DFT results

Q: What does DFT (LDA) give for Cs3AlGa2Bi3H3 (R3) (remark: doubtful: it includes the strain energy of another functional's geometry)?
A: The energy of mixing from CsGaBiH and CsAlBiH in the P3m1 structure is 2.119 meV/atom.